Computed values

Formula; Symmetry; System; experiment; Theory; Remark; Result
Ga₄InAlP₄As₂; Cm; -; -; PET-MAD-S 1.6 (machine-learned potential); -; atomic volume 22 Å3/atom
NaPd2O3; R-3m; -; -; DFT (PBE); -; atomic volume 15 Å3/atom
fluorite CaF₂; -; neutral Li at an interstitial site, F-rich environment, 24 atoms per supercell; -; DFT (PBEsol); doubtful: it includes the strain energy of another functional's geometry; defect formation energy 2.5 eV
GeSi3O8; C2; Ga substituting for Si (site 1 of 2), 1 in 6; -; optB88-vdW; -; "total magnetic moment per cell 1 μB; maximum local spin moment 0.181 μB"
MoWSe₄; C2/m; ultrathin sheet, 1-layer; -; PBE+D3(BJ); -; ionization potential (IP) 5.2 eV
monteponite (CdO); -; (001)-oriented surface, 7.0 Å thick film; -; DFT-LDA; -; "mean nearest-neighbour distance 2.321 Å; film thickness (nucleus to nucleus) 4.655 Å; minimum nearest-neighbour distance 2.314 Å"
PtRu₂; R32; neutral Pt vacancy, Pt-rich environment, 24 atoms per supercell; -; MACE-MPA-0 (machine-learned potential); -; defect formation energy 2.1 eV
MoTaN₂; -; (101̄0)-cut slab, ≈7 Å thick, N → P substitution at the outermost N sites; -; PW91; -; density of electronic states g(E) within roughly 0.2 eV on either side of the Fermi level 0.584 states/eV per atom
Ta3SbO10; Pm; neutral O interstitial, 28-atom cell, from the pure elements; -; DFT (PBEsol); -; defect formation energy 1.0 eV
AlInO₃; R3c; (112̄0)-oriented surface, 5.2 Å thick film; -; optB88-vdW; -; ionization potential (IP) 6.7 eV
2H-WSSe; P63mc; sheet, 1 layer; -; r2SCAN+D3(BJ); -; CBM effective mass 0.33 m_0
WC-type NbN; P-6m2; Ta substituting for Nb, 1 in 18; -; PET-MAD-S 1.6 (machine-learned potential); -; ΔE_sub 0.0 eV
CuAu-ordered Ga2PAs; P-4m2; neutral P vacancy, 32-atom cell; -; DFT-LDA; -; "average displacement of first-nearest-neighbor atoms away from the defect site -0.218 Å; maximum atomic displacement in the host lattice 0.241 Å"
Zn₂MgHgS₂Se₂; P1; -; -; DFT (PBE); -; atomic volume 24 Å3/atom
CuAu₂Pt₃; C2/m; (100)-oriented surface, 4.3 Å thick film; -; DFT (PBE); -; WF 5.4 eV
InAl2P3; P3m1; Pb substituting for Al (site 2 of 2), 1 in 8; -; LAK; doubtful: the moment doesn't fit the electron count, so bands are partly filled on this k-mesh; "calculated maximum gap around the Fermi energy 0.434 eV; calculated HOMO-LUMO energy gap ΔEHL 0.000 eV"
Be₂CaAs₂; P3̄m1; (112̄0)-oriented surface, 3.9 Å thick film; -; DFT (PBEsol); -; EA 2.6 eV
SnSi5C6; Cm; Ge substituting for Si (site 1 of 5), 1 in 10; -; rev-vdW-DF2; -; "calculated maximum gap around the Fermi energy 1.042 eV; calculated HOMO-LUMO energy gap ΔEHL 1.042 eV"
CoVSi; Pnma; (100)-oriented surface, 11.9 Å thick film; -; DFT (PBE); -; density of electronic states g(E) within roughly 0.2 eV on either side of the Fermi level 0.792 states/eV per atom
Bi₂O₂Te; I4/mmm; (101)-oriented surface, 3.8 Å thick film; -; DFT (PBEsol); -; γ_surf 0.5 J/m²
ZnLaSbO; -; (100)-cut slab, thickness ≈ 8 Å, indices referred to the ordered cell, P substituted for the outermost Sb; -; HSE06 hybrid DFT; -; ionization potential (IP) 3.1 eV
Si₂CGe; R3m; -; -; DFT (PBEsol); -; density of electronic states g(E) within roughly 0.4 eV on either side of the Fermi level 0.237 states/eV per atom
Zn₂Ni₂SbAs; P4mm; -; -; DFT (PBEsol); -; density of electronic states g(E) within roughly 0.4 eV on either side of the Fermi level 0.397 states/eV per atom
ZnSiO3; C2/m; -; ZnSiO3 (phase not stated): formation enthalpy -1260 kJ/mol (298 K); DFT (PBEsol); -; enthalpy of formation -2.2 eV/atom
Ga₂InP₂As; P3m1; S replacing P (next to 4 Ga), 1-in-8 replacement; -; SevenNet-l3i5 (machine-learned potential); -; ΔE_sub -0.3 eV
HfCaO₂F₂; R3m; (112̄0)-oriented surface, 5.5 Å thick film; -; DFT (PBE); doubtful: it includes the strain energy of another functional's geometry; γ_surf 0.6 J/m²
cubic GaAs; -; (110)-oriented surface, 14.1 Å thick film; ionisation energy 5.5 eV (zinc blende, single crystal, (110) face, cleaved in UHV); DFT (PBEsol); -; ionization potential (IP) 4.9 eV
Al₂In₂N₃As; Cm; -; -; DFT (PBEsol); -; minimum nearest-neighbour distance 1.874 Å
Al₂Ni; C2/m; (100)-oriented surface, 18.9 Å thick film; -; PET-OMat-S (machine-learned potential); -; γ_surf 1.4 J/m²
MnP-type PdSi; Pnma; (001) surface, 12.2 Å film; -; DFT (PBEsol); -; WF 4.6 eV
TaTiSr₂O₆; I4/m; Zr replacing Ta, 1-in-4 replacement; -; DFT (PBE); -; density of electronic states g(E) within roughly 0.4 eV on either side of the Fermi level 0.193 states/eV per atom
CdMgZn2Se2Te2; Cmm2; neutral Zn vacancy, 32-atom cell, from the pure elements; -; PET-OMat-S+D3(BJ) (machine-learned potential); -; defect formation energy 2.4 eV